Simulation summary

Si (elemental silicon), antimony–nitrogen complex (Sb_Si–N_i), charge 0, Cs symmetry / PBEsol at r2SCAN's lattice / N–Si separation averaged over 2 neighbours of the defect's nitrogen atom (64-site supercell, single-k-point sampling): 1.732 Å